Relaxed structures from a DFT study of In on Ta's site at the 1/2⟨111⟩ 71° mixed dislocation in Ta (Im-3m)

They can include metastable forms and reference structures, such as a clean host or a free molecule. Learned potentials proposed many of the starting structures, and made any amorphous part.

The defect in the dipole's cell (InTa413), relaxed in PBEsol with the first 225 atoms held:
414
Lattice="30.8487 0 -0.4737 1.2608 27.9065 0.4453 0 0 8.5265" pbc="T T T"
Ta 18.21 3.347 -0.18
Ta 26.488 3.178 -0.105
Ta 22.396 5.496 -0.124
Ta 30.56 5.538 -0.113
Ta 26.447 7.771 -0.126
Ta 18.468 7.927 -0.065
Ta 14.782 10.532 0.032
Ta 14.874 15.332 0.028
Ta 7.152 10.682 0.148
Ta 10.999 13.112 0.087
Ta 3.541 8.005 0.234
Ta 10.897 8.396 0.165
Ta 4.018 3.467 0.433
Ta 8.194 5.916 0.442
Ta 8.321 1.388 0.553
Ta 16.731 1.161 0.71
Ta 12.544 3.618 0.685
Ta 20.988 3.244 0.791
Ta 25.112 5.465 0.83
Ta 16.938 5.655 0.817
Ta 29.119 7.811 0.797
Ta 29.246 3.231 0.864
Ta 21.11 7.844 0.857
Ta 17.312 10.373 0.935
Ta 13.34 8.198 1.018
Ta 13.573 13.009 0.996
Ta 13.613 17.757 0.997
Ta 9.647 20.142 1.04
Ta 13.698 22.417 1.038
Ta 9.606 24.735 1.019
Ta 5.402 26.893 0.951
Ta 6.077 8.172 1.098
Ta 9.707 10.812 1.052
Ta 9.69 15.467 1.05
Ta 13.751 26.983 1.077
Ta 2.459 5.63 1.303
Ta 2.677 1.157 1.415
Ta 6.875 3.611 1.431
Ta 11.108 1.388 1.567
Ta 19.551 1.027 1.691
Ta 15.388 3.482 1.689
Ta 11.217 5.923 1.664
Ta 23.741 3.183 1.763
Ta 27.831 5.48 1.782
Ta 19.676 5.563 1.765
Ta 23.771 7.785 1.788
Ta 19.88 10.25 1.843
Ta 15.867 8.04 1.885
Ta 8.526 8.387 1.937
Ta 16.119 12.861 1.906
Ta 16.213 17.662 1.913
Ta 8.203 26.988 1.936
Ta 12.26 10.707 1.957
Ta 8.401 13.1 2.016
Ta 12.291 15.434 1.957
Ta 8.356 17.796 2.011
Ta 12.322 20.127 1.968
Ta 16.417 22.349 1.992
Ta 8.263 22.433 1.974
Ta 12.353 24.729 1.994
Ta 4.626 10.489 2.079
Ta 16.543 26.885 2.065
Ta 0.925 7.888 2.187
Ta 1.184 3.33 2.306
Ta 5.258 5.752 2.266
Ta 5.515 1.293 2.397
Ta 9.711 3.66 2.478
Ta 13.907 1.295 2.568
Ta 26.488 3.178 2.737
Ta 18.21 3.347 2.662
Ta 22.396 5.496 2.718
Ta 30.56 5.538 2.73
Ta 14.147 5.773 2.69
Ta 26.447 7.771 2.716
Ta 18.468 7.927 2.778
Ta 14.782 10.532 2.874
Ta 10.998 13.112 2.929
Ta 14.874 15.332 2.871
Ta 10.988 17.809 2.925
Ta 14.983 20.069 2.899
Ta 10.982 22.448 2.926
Ta 6.848 24.683 2.892
Ta 10.978 27.022 2.926
Ta 10.897 8.396 3.007
Ta 7.152 10.682 2.99
Ta 15.106 24.668 2.965
Ta 3.541 8.005 3.076
Ta 4.018 3.467 3.275
Ta 8.194 5.916 3.284
Ta 8.321 1.388 3.396
Ta 12.544 3.618 3.527
Ta 16.731 1.161 3.552
Ta 20.988 3.244 3.633
Ta 29.119 7.81 3.639
Ta 29.246 3.231 3.706
Ta 25.112 5.465 3.672
Ta 16.938 5.655 3.659
Ta 21.11 7.844 3.699
Ta 17.312 10.373 3.777
Ta 13.573 13.009 3.838
Ta 13.613 17.757 3.839
Ta 5.402 26.893 3.793
Ta 6.078 8.172 3.94
Ta 13.341 8.199 3.86
Ta 9.707 10.812 3.894
Ta 9.69 15.466 3.893
Ta 9.647 20.142 3.882
Ta 13.698 22.417 3.88
Ta 9.606 24.735 3.861
Ta 13.751 26.983 3.919
Ta 2.459 5.63 4.145
Ta 2.677 1.157 4.257
Ta 6.875 3.611 4.273
Ta 11.108 1.388 4.409
Ta 19.551 1.027 4.533
Ta 15.388 3.482 4.531
Ta 11.216 5.923 4.506
Ta 23.74 3.183 4.605
Ta 27.831 5.48 4.624
Ta 19.676 5.563 4.607
Ta 23.771 7.785 4.63
Ta 15.867 8.04 4.727
Ta 19.88 10.25 4.685
Ta 16.119 12.861 4.748
Ta 8.527 8.387 4.779
Ta 12.26 10.707 4.799
Ta 12.291 15.434 4.799
Ta 16.213 17.662 4.755
Ta 12.322 20.127 4.81
Ta 16.417 22.349 4.834
Ta 8.263 22.433 4.816
Ta 12.353 24.729 4.836
Ta 8.203 26.988 4.778
Ta 4.626 10.489 4.921
Ta 8.401 13.1 4.858
Ta 8.356 17.796 4.853
Ta 16.543 26.885 4.907
Ta 0.925 7.888 5.029
Ta 1.184 3.33 5.148
Ta 5.258 5.752 5.108
Ta 5.515 1.293 5.239
Ta 9.711 3.66 5.32
Ta 13.907 1.295 5.41
Ta 18.21 3.347 5.504
Ta 14.147 5.773 5.532
Ta 26.488 3.178 5.58
Ta 22.396 5.496 5.561
Ta 30.56 5.538 5.572
Ta 26.447 7.771 5.558
Ta 18.468 7.927 5.62
Ta 14.782 10.532 5.716
Ta 14.874 15.332 5.713
Ta 14.984 20.069 5.741
Ta 6.848 24.683 5.734
Ta 10.897 8.396 5.849
Ta 7.152 10.682 5.833
Ta 10.999 13.113 5.771
Ta 10.988 17.809 5.767
Ta 10.982 22.448 5.768
Ta 15.106 24.668 5.807
Ta 10.978 27.022 5.768
Ta 3.541 8.005 5.918
Ta 4.018 3.467 6.117
Ta 8.194 5.916 6.127
Ta 8.321 1.388 6.238
Ta 16.731 1.161 6.394
Ta 12.544 3.618 6.369
Ta 20.988 3.244 6.476
Ta 29.246 3.231 6.548
Ta 25.112 5.465 6.514
Ta 16.938 5.655 6.501
Ta 21.11 7.843 6.541
Ta 29.119 7.811 6.482
Ta 17.312 10.373 6.619
Ta 5.402 26.893 6.635
Ta 13.341 8.198 6.702
Ta 9.707 10.812 6.736
Ta 13.573 13.009 6.68
Ta 9.69 15.467 6.735
Ta 13.613 17.757 6.681
Ta 9.647 20.142 6.724
Ta 13.698 22.417 6.722
Ta 9.606 24.735 6.703
Ta 6.077 8.172 6.782
Ta 13.751 26.983 6.761
Ta 2.459 5.63 6.987
Ta 2.677 1.157 7.099
Ta 6.875 3.611 7.115
Ta 11.108 1.388 7.251
Ta 11.217 5.923 7.347
Ta 19.551 1.027 7.376
Ta 23.741 3.183 7.447
Ta 15.388 3.482 7.373
Ta 19.676 5.563 7.45
Ta 27.831 5.48 7.467
Ta 23.771 7.785 7.473
Ta 19.88 10.25 7.527
Ta 15.867 8.04 7.57
Ta 8.527 8.387 7.621
Ta 12.26 10.707 7.641
Ta 16.119 12.861 7.591
Ta 12.291 15.434 7.642
Ta 16.213 17.662 7.598
Ta 8.203 26.988 7.62
Ta 8.401 13.1 7.7
Ta 8.356 17.796 7.695
Ta 12.322 20.127 7.653
Ta 16.417 22.349 7.676
Ta 8.263 22.433 7.659
Ta 12.353 24.729 7.678
Ta 16.543 26.885 7.75
Ta 4.626 10.49 7.763
Ta 0.925 7.888 7.871
Ta 1.184 3.33 7.99
Ta 5.258 5.752 7.95
Ta 5.515 1.293 8.081
Ta 9.712 3.66 8.162
Ta 13.907 1.295 8.252
Ta 14.147 5.772 8.374
Ta 10.988 17.809 8.61
Ta 14.983 20.069 8.584
Ta 10.982 22.448 8.611
Ta 6.848 24.683 8.577
Ta 15.106 24.668 8.65
Ta 10.978 27.022 8.611
Ta 22.344 0.928 -0.165
Ta 30.352 10.192 -0.19
Ta 30.261 14.945 -0.194
Ta 22.48 10.155 -0.083
Ta 26.403 12.445 -0.136
Ta 22.519 14.908 -0.085
Ta 26.367 17.055 -0.111
Ta 30.13 19.738 -0.115
Ta 30.69 1.019 -0.037
Ta 18.661 12.713 -0.026
Ta 7.095 15.405 0.149
Ta 19.145 22.26 0.096
Ta 3.282 12.798 0.209
Ta 23.532 24.297 0.222
Ta 19.359 26.753 0.203
Ta 27.774 26.522 0.355
Ta 27.903 22.009 0.473
Ta 25.222 19.525 0.72
Ta 25.116 0.889 0.827
Ta 25.103 10.102 0.832
Ta 29.001 12.502 0.769
Ta 25.079 14.774 0.838
Ta 28.948 17.227 0.774
Ta 21.218 12.583 0.884
Ta 17.432 15.198 0.939
Ta 21.314 17.383 0.88
Ta 17.62 19.983 0.977
Ta 5.54 22.379 1.029
Ta 1.23 24.444 0.959
Ta 5.83 12.967 1.113
Ta 5.746 17.717 1.109
Ta 21.92 22.142 1.056
Ta 17.878 24.568 1.092
Ta 2.086 10.318 1.183
Ta 1.967 15.109 1.182
Ta 1.773 19.907 1.175
Ta 22.185 26.621 1.185
Ta 26.388 24.245 1.27
Ta 30.576 26.618 1.36
Ta 30.839 22.157 1.504
Ta 27.734 10.117 1.747
Ta 27.687 14.823 1.738
Ta 31.466 17.425 1.675
Ta 27.892 0.926 1.82
Ta 23.8 12.479 1.801
Ta 19.975 15.05 1.849
Ta 23.844 17.219 1.792
Ta 27.584 19.54 1.832
Ta 20.218 19.869 1.867
Ta 4.063 24.586 1.929
Ta 0.729 12.633 2.146
Ta 4.516 15.275 2.086
Ta 4.337 20.023 2.055
Ta 24.844 21.989 2.06
Ta 20.694 24.436 2.063
Ta 24.99 26.52 2.183
Ta 29.225 24.306 2.321
Ta 30.267 14.933 2.65
Ta 22.344 0.928 2.677
Ta 30.352 10.193 2.651
Ta 26.403 12.45 2.706
Ta 26.392 17.121 2.714
Ta 22.735 19.719 2.728
Ta 30.014 19.733 2.694
Ta 30.692 1.022 2.806
Ta 22.479 10.154 2.759
Ta 18.66 12.712 2.815
Ta 22.521 14.911 2.759
Ta 18.778 17.536 2.819
Ta 2.566 26.757 2.816
Ta 2.79 22.288 2.937
Ta 19.148 22.259 2.937
Ta 7.093 15.404 2.991
Ta 6.98 20.103 2.963
Ta 19.36 26.752 3.045
Ta 3.281 12.798 3.051
Ta 3.163 17.588 3.057
Ta 23.543 24.294 3.063
Ta 27.774 26.526 3.2
Ta 27.893 22.005 3.297
Ta 28.996 12.506 3.612
Ta 28.936 17.229 3.608
Ta 25.182 19.529 3.563
Ta 25.115 0.892 3.67
Ta 25.104 10.104 3.675
Ta 21.218 12.581 3.728
Ta 25.092 14.803 3.667
Ta 21.31 17.378 3.721
Ta 17.432 15.197 3.781
Ta 17.62 19.983 3.817
Ta 1.225 24.441 3.798
Ta 21.932 22.152 3.897
Ta 5.537 22.378 3.873
Ta 17.879 24.567 3.934
Ta 2.087 10.315 4.024
Ta 5.83 12.968 3.955
Ta 1.964 15.117 4.024
Ta 5.744 17.718 3.951
Ta 1.718 19.905 4.011
Ta 22.188 26.618 4.027
Ta 26.382 24.253 4.114
Ta 30.578 26.618 4.204
Ta 30.832 22.143 4.351
Ta 31.46 17.426 4.527
Ta 27.735 10.118 4.586
Ta 23.799 12.482 4.642
Ta 27.691 14.823 4.586
Ta 23.836 17.217 4.639
Ta 27.535 19.537 4.649
Ta 27.891 0.925 4.663
Ta 19.976 15.051 4.69
Ta 20.214 19.871 4.714
Ta 4.058 24.584 4.77
Ta 4.516 15.275 4.926
Ta 4.322 20.025 4.894
Ta 24.86 21.999 4.917
Ta 20.692 24.44 4.904
Ta 0.73 12.63 4.988
Ta 24.988 26.525 5.025
Ta 29.221 24.306 5.16
Ta 22.344 0.93 5.52
Ta 30.352 10.191 5.494
Ta 26.4 12.448 5.549
Ta 30.277 14.908 5.476
Ta 30.004 19.729 5.548
Ta 30.69 1.02 5.648
Ta 22.481 10.157 5.601
Ta 22.522 14.906 5.601
Ta 26.376 17.12 5.555
Ta 22.713 19.715 5.566
Ta 18.66 12.713 5.657
Ta 18.778 17.537 5.662
Ta 2.565 26.757 5.659
Ta 7.094 15.406 5.833
Ta 6.975 20.103 5.804
Ta 2.794 22.283 5.776
Ta 19.146 22.259 5.78
Ta 3.282 12.799 5.895
Ta 3.161 17.592 5.895
Ta 23.536 24.301 5.904
Ta 19.358 26.755 5.887
Ta 27.77 26.526 6.045
Ta 27.893 22.013 6.124
Ta 28.974 17.164 6.43
Ta 25.148 19.556 6.41
Ta 25.116 0.89 6.512
Ta 25.104 10.103 6.516
Ta 28.998 12.501 6.454
Ta 25.096 14.811 6.513
Ta 21.218 12.582 6.569
Ta 17.431 15.198 6.623
Ta 21.306 17.375 6.566
Ta 1.226 24.441 6.639
Ta 17.618 19.983 6.66
Ta 21.913 22.148 6.74
Ta 5.539 22.377 6.714
Ta 5.83 12.968 6.796
Ta 5.744 17.717 6.792
Ta 1.709 19.908 6.845
Ta 17.878 24.569 6.776
Ta 2.086 10.316 6.867
Ta 1.97 15.112 6.869
Ta 26.378 24.236 6.944
Ta 22.184 26.621 6.869
Ta 30.574 26.612 7.047
Ta 30.839 22.151 7.188
Ta 27.735 10.117 7.43
Ta 27.689 14.799 7.426
Ta 31.476 17.424 7.368
Ta 27.891 0.924 7.504
Ta 23.8 12.481 7.48
Ta 19.974 15.049 7.532
Ta 23.84 17.225 7.477
In 27.618 19.463 7.498
Ta 20.215 19.873 7.559
Ta 4.06 24.584 7.612
Ta 4.334 20.025 7.729
Ta 20.69 24.438 7.746
Ta 0.729 12.633 7.836
Ta 4.519 15.274 7.768
Ta 24.778 22.023 7.756
Ta 24.99 26.52 7.865
Ta 29.21 24.286 8.009
Ta 22.759 19.719 8.421
Ta 18.781 17.536 8.505
Ta 2.566 26.756 8.5
Ta 6.981 20.103 8.647
Ta 2.806 22.292 8.616
Ta 3.174 17.582 8.735

The defect in the dipole's cell (InTa413), relaxed in PBEsol with the first 219 atoms held:
414
Lattice="30.8487 0 -0.4737 1.2608 27.9065 0.4453 0 0 8.5265" pbc="T T T"
Ta 30.353 10.195 -0.191
Ta 30.56 5.538 -0.113
Ta 26.447 7.771 -0.126
Ta 18.468 7.927 -0.065
Ta 22.48 10.155 -0.084
Ta 30.692 1.021 -0.037
Ta 14.782 10.532 0.032
Ta 7.152 10.682 0.148
Ta 10.999 13.112 0.087
Ta 7.092 15.407 0.147
Ta 3.541 8.005 0.234
Ta 10.897 8.396 0.165
Ta 3.28 12.8 0.208
Ta 4.018 3.467 0.433
Ta 8.194 5.916 0.442
Ta 8.321 1.388 0.553
Ta 12.544 3.618 0.685
Ta 25.112 5.465 0.83
Ta 16.938 5.655 0.817
Ta 29.119 7.811 0.797
Ta 25.105 10.104 0.831
Ta 29 12.507 0.767
Ta 29.246 3.231 0.864
Ta 21.11 7.844 0.857
Ta 17.312 10.373 0.935
Ta 13.34 8.198 1.018
Ta 13.573 13.009 0.996
Ta 9.647 20.142 1.04
Ta 5.534 22.376 1.026
Ta 9.606 24.735 1.019
Ta 5.402 26.893 0.951
Ta 6.077 8.172 1.098
Ta 9.707 10.812 1.052
Ta 5.829 12.969 1.112
Ta 9.69 15.467 1.05
Ta 5.74 17.719 1.105
Ta 2.086 10.318 1.183
Ta 1.963 15.114 1.179
Ta 2.459 5.63 1.303
Ta 2.677 1.157 1.415
Ta 6.875 3.611 1.431
Ta 11.108 1.388 1.567
Ta 11.217 5.923 1.664
Ta 27.736 10.117 1.745
Ta 27.831 5.48 1.782
Ta 23.771 7.785 1.788
Ta 19.88 10.25 1.843
Ta 15.867 8.04 1.885
Ta 8.526 8.387 1.937
Ta 4.061 24.584 1.924
Ta 8.203 26.988 1.936
Ta 12.26 10.707 1.957
Ta 8.401 13.1 2.016
Ta 12.291 15.434 1.957
Ta 8.356 17.796 2.011
Ta 4.319 20.026 2.043
Ta 8.263 22.433 1.974
Ta 4.626 10.489 2.079
Ta 0.728 12.636 2.148
Ta 4.515 15.278 2.082
Ta 0.925 7.888 2.187
Ta 1.184 3.33 2.306
Ta 5.258 5.752 2.266
Ta 5.515 1.293 2.397
Ta 9.711 3.66 2.478
Ta 30.56 5.538 2.73
Ta 14.147 5.773 2.69
Ta 26.447 7.771 2.716
Ta 30.353 10.195 2.651
Ta 30.692 1.021 2.806
Ta 18.468 7.927 2.778
Ta 22.48 10.155 2.758
Ta 2.568 26.757 2.815
Ta 14.782 10.532 2.874
Ta 10.998 13.112 2.929
Ta 10.988 17.809 2.925
Ta 2.786 22.284 2.927
Ta 6.848 24.683 2.892
Ta 10.978 27.022 2.926
Ta 10.897 8.396 3.007
Ta 7.152 10.682 2.99
Ta 7.092 15.407 2.989
Ta 3.157 17.596 3.046
Ta 6.974 20.103 2.959
Ta 3.541 8.005 3.076
Ta 3.28 12.8 3.051
Ta 4.018 3.467 3.275
Ta 8.194 5.916 3.284
Ta 8.321 1.388 3.396
Ta 12.544 3.618 3.527
Ta 29.119 7.81 3.639
Ta 29 12.507 3.609
Ta 29.246 3.231 3.706
Ta 25.112 5.465 3.672
Ta 16.938 5.655 3.659
Ta 21.11 7.844 3.699
Ta 25.105 10.104 3.673
Ta 17.312 10.373 3.777
Ta 13.573 13.009 3.838
Ta 5.402 26.893 3.793
Ta 6.078 8.172 3.94
Ta 13.341 8.199 3.86
Ta 9.707 10.812 3.894
Ta 9.69 15.466 3.893
Ta 5.74 17.719 3.947
Ta 9.647 20.142 3.882
Ta 5.534 22.376 3.869
Ta 9.606 24.735 3.861
Ta 2.086 10.318 4.026
Ta 5.829 12.969 3.954
Ta 1.963 15.114 4.021
Ta 2.459 5.63 4.145
Ta 2.677 1.157 4.257
Ta 6.875 3.611 4.273
Ta 11.108 1.388 4.409
Ta 11.216 5.923 4.506
Ta 27.831 5.48 4.624
Ta 23.771 7.785 4.63
Ta 27.736 10.117 4.587
Ta 15.867 8.04 4.727
Ta 19.88 10.25 4.685
Ta 8.527 8.387 4.779
Ta 12.26 10.707 4.799
Ta 12.291 15.434 4.799
Ta 8.263 22.433 4.816
Ta 4.061 24.584 4.767
Ta 8.203 26.988 4.778
Ta 4.626 10.489 4.921
Ta 8.401 13.1 4.858
Ta 4.515 15.278 4.924
Ta 8.356 17.796 4.853
Ta 4.319 20.026 4.885
Ta 0.925 7.888 5.029
Ta 0.728 12.636 4.99
Ta 1.184 3.33 5.148
Ta 5.258 5.752 5.108
Ta 5.515 1.293 5.239
Ta 9.711 3.66 5.32
Ta 14.147 5.773 5.532
Ta 30.353 10.195 5.493
Ta 30.692 1.021 5.648
Ta 30.56 5.538 5.572
Ta 26.447 7.771 5.558
Ta 18.468 7.927 5.62
Ta 22.48 10.155 5.601
Ta 14.782 10.532 5.716
Ta 6.848 24.683 5.734
Ta 2.568 26.757 5.657
Ta 10.897 8.396 5.849
Ta 7.152 10.682 5.833
Ta 10.999 13.113 5.771
Ta 7.092 15.407 5.831
Ta 10.988 17.809 5.767
Ta 6.974 20.103 5.801
Ta 2.786 22.284 5.769
Ta 10.978 27.022 5.768
Ta 3.541 8.005 5.918
Ta 3.28 12.8 5.893
Ta 3.157 17.596 5.889
Ta 4.018 3.467 6.117
Ta 8.194 5.916 6.127
Ta 8.321 1.388 6.238
Ta 12.544 3.618 6.369
Ta 29.246 3.231 6.548
Ta 25.112 5.465 6.514
Ta 16.938 5.655 6.501
Ta 21.11 7.843 6.541
Ta 29.119 7.811 6.482
Ta 25.105 10.104 6.515
Ta 29 12.507 6.451
Ta 17.312 10.373 6.619
Ta 5.402 26.893 6.635
Ta 13.341 8.198 6.702
Ta 9.707 10.812 6.736
Ta 13.573 13.009 6.68
Ta 9.69 15.467 6.735
Ta 9.647 20.142 6.724
Ta 5.534 22.376 6.711
Ta 9.606 24.735 6.703
Ta 6.077 8.172 6.782
Ta 5.829 12.969 6.796
Ta 5.74 17.719 6.789
Ta 2.086 10.318 6.868
Ta 1.963 15.114 6.864
Ta 2.459 5.63 6.987
Ta 2.677 1.157 7.099
Ta 6.875 3.611 7.115
Ta 11.108 1.388 7.251
Ta 11.217 5.923 7.347
Ta 27.736 10.117 7.43
Ta 27.831 5.48 7.467
Ta 23.771 7.785 7.473
Ta 19.88 10.25 7.527
Ta 15.867 8.04 7.57
Ta 8.527 8.387 7.621
Ta 12.26 10.707 7.641
Ta 12.291 15.434 7.642
Ta 4.061 24.584 7.609
Ta 8.203 26.988 7.62
Ta 8.401 13.1 7.7
Ta 8.356 17.796 7.695
Ta 4.319 20.026 7.727
Ta 8.263 22.433 7.659
Ta 4.626 10.49 7.763
Ta 0.728 12.636 7.832
Ta 4.515 15.278 7.767
Ta 0.925 7.888 7.871
Ta 1.184 3.33 7.99
Ta 5.258 5.752 7.95
Ta 5.515 1.293 8.081
Ta 9.712 3.66 8.162
Ta 14.147 5.772 8.374
Ta 2.568 26.757 8.5
Ta 10.988 17.809 8.61
Ta 6.974 20.103 8.643
Ta 2.786 22.284 8.612
Ta 6.848 24.683 8.577
Ta 10.978 27.022 8.611
Ta 3.157 17.596 8.731
Ta 22.342 0.942 -0.155
Ta 18.21 3.349 -0.176
Ta 30.264 14.945 -0.199
Ta 26.49 3.181 -0.105
Ta 22.396 5.497 -0.123
Ta 26.403 12.445 -0.139
Ta 22.516 14.896 -0.084
Ta 18.659 12.709 -0.027
Ta 14.87 15.33 0.028
Ta 19.111 22.245 0.091
Ta 23.611 24.365 0.211
Ta 19.369 26.741 0.217
Ta 27.786 26.531 0.367
Ta 27.911 22.003 0.479
Ta 16.729 1.164 0.711
Ta 25.161 19.505 0.741
Ta 25.119 0.895 0.837
Ta 20.988 3.248 0.795
Ta 25.095 14.799 0.825
Ta 28.939 17.236 0.761
Ta 21.218 12.577 0.884
Ta 17.428 15.195 0.936
Ta 21.301 17.366 0.872
Ta 13.609 17.756 0.998
Ta 17.615 19.974 0.978
Ta 13.7 22.418 1.043
Ta 1.232 24.447 0.956
In 21.995 22.163 1.13
Ta 17.887 24.563 1.106
Ta 13.752 26.983 1.079
Ta 1.702 19.909 1.152
Ta 22.189 26.617 1.2
Ta 26.4 24.264 1.286
Ta 30.585 26.624 1.362
Ta 30.841 22.163 1.489
Ta 19.555 1.04 1.697
Ta 15.386 3.484 1.692
Ta 27.692 14.814 1.738
Ta 31.464 17.428 1.675
Ta 27.894 0.928 1.822
Ta 23.742 3.186 1.764
Ta 19.676 5.565 1.767
Ta 23.801 12.477 1.796
Ta 19.971 15.045 1.844
Ta 23.822 17.204 1.791
Ta 27.538 19.538 1.812
Ta 16.117 12.858 1.907
Ta 16.205 17.661 1.91
Ta 20.199 19.842 1.865
Ta 12.319 20.127 1.969
Ta 16.423 22.345 1.992
Ta 12.353 24.73 1.995
Ta 25.044 21.992 2.135
Ta 20.655 24.52 2.137
Ta 16.539 26.886 2.07
Ta 24.979 26.519 2.193
Ta 29.231 24.312 2.329
Ta 13.903 1.297 2.571
Ta 30.263 14.947 2.642
Ta 30.003 19.745 2.647
Ta 22.344 0.935 2.686
Ta 26.487 3.178 2.737
Ta 18.211 3.35 2.666
Ta 22.396 5.497 2.72
Ta 26.402 12.447 2.703
Ta 26.385 17.1 2.695
Ta 22.752 19.703 2.735
Ta 18.658 12.709 2.816
Ta 22.519 14.9 2.756
Ta 18.766 17.52 2.819
Ta 14.87 15.33 2.87
Ta 14.978 20.07 2.9
Ta 10.983 22.449 2.926
Ta 19.142 22.253 2.958
Ta 15.109 24.666 2.971
Ta 23.55 24.298 3.087
Ta 19.341 26.783 3.069
Ta 27.776 26.53 3.207
Ta 27.937 22.005 3.322
Ta 16.729 1.165 3.56
Ta 20.988 3.246 3.638
Ta 28.939 17.236 3.603
Ta 25.182 19.495 3.593
Ta 25.116 0.892 3.673
Ta 21.218 12.579 3.726
Ta 25.096 14.797 3.665
Ta 21.305 17.381 3.708
Ta 17.429 15.196 3.782
Ta 13.611 17.757 3.841
Ta 17.625 19.982 3.816
Ta 1.231 24.448 3.798
Ta 13.696 22.418 3.881
Ta 17.892 24.565 3.942
Ta 13.752 26.982 3.922
Ta 1.699 19.908 3.994
Ta 21.949 22.143 3.999
Ta 22.191 26.613 4.037
Ta 26.378 24.253 4.127
Ta 30.58 26.621 4.206
Ta 30.839 22.163 4.332
Ta 19.556 1.027 4.543
Ta 15.386 3.483 4.535
Ta 31.465 17.425 4.517
Ta 23.742 3.187 4.606
Ta 19.676 5.564 4.609
Ta 23.803 12.476 4.639
Ta 27.693 14.814 4.579
Ta 23.834 17.188 4.636
Ta 27.893 0.928 4.664
Ta 16.117 12.859 4.748
Ta 19.972 15.046 4.684
Ta 27.564 19.527 4.655
Ta 20.224 19.867 4.704
Ta 16.21 17.662 4.752
Ta 12.319 20.128 4.81
Ta 16.413 22.346 4.839
Ta 12.353 24.729 4.837
Ta 24.861 21.987 4.949
Ta 20.703 24.43 4.949
Ta 16.541 26.882 4.915
Ta 24.993 26.533 5.038
Ta 29.219 24.301 5.171
Ta 13.905 1.294 5.413
Ta 22.339 0.929 5.525
Ta 18.21 3.349 5.509
Ta 26.403 12.445 5.545
Ta 30.264 14.945 5.484
Ta 26.389 17.101 5.541
Ta 30.012 19.745 5.494
Ta 26.49 3.181 5.58
Ta 22.395 5.497 5.561
Ta 22.518 14.896 5.6
Ta 22.751 19.701 5.563
Ta 18.659 12.709 5.657
Ta 14.87 15.33 5.713
Ta 18.773 17.524 5.656
Ta 14.981 20.066 5.742
Ta 19.164 22.238 5.791
Ta 10.981 22.449 5.769
Ta 15.117 24.665 5.815
Ta 23.547 24.286 5.922
Ta 19.356 26.76 5.899
Ta 27.778 26.524 6.047
Ta 27.899 21.992 6.16
Ta 16.733 1.159 6.402
Ta 28.943 17.232 6.445
Ta 25.193 19.509 6.436
Ta 25.118 0.897 6.514
Ta 20.987 3.245 6.478
Ta 25.097 14.798 6.508
Ta 21.219 12.577 6.567
Ta 17.426 15.189 6.622
Ta 21.316 17.363 6.559
Ta 1.23 24.447 6.641
Ta 13.609 17.757 6.682
Ta 17.617 19.977 6.662
Ta 21.943 22.128 6.743
Ta 13.699 22.418 6.723
Ta 1.702 19.909 6.836
Ta 17.902 24.552 6.796
Ta 13.753 26.981 6.763
Ta 22.184 26.608 6.89
Ta 26.375 24.256 6.973
Ta 30.581 26.621 7.046
Ta 30.839 22.162 7.176
Ta 19.552 1.03 7.384
Ta 23.742 3.187 7.448
Ta 15.389 3.48 7.376
Ta 27.694 14.813 7.423
Ta 31.465 17.426 7.36
Ta 27.894 0.929 7.505
Ta 19.675 5.564 7.451
Ta 23.802 12.476 7.481
Ta 19.968 15.043 7.527
Ta 23.842 17.18 7.471
Ta 27.561 19.525 7.503
Ta 20.199 19.821 7.528
Ta 16.118 12.86 7.591
Ta 16.206 17.657 7.595
Ta 12.317 20.128 7.653
Ta 16.399 22.343 7.673
Ta 12.353 24.729 7.68
Ta 24.913 21.985 7.787
Ta 20.719 24.432 7.787
Ta 16.546 26.882 7.757
Ta 25.007 26.56 7.868
Ta 29.225 24.303 8.012
Ta 13.906 1.294 8.255
Ta 30.013 19.743 8.337
Ta 26.391 17.098 8.382
Ta 22.728 19.67 8.389
Ta 18.773 17.524 8.505
Ta 14.977 20.066 8.585
Ta 10.981 22.449 8.61
Ta 15.109 24.669 8.657
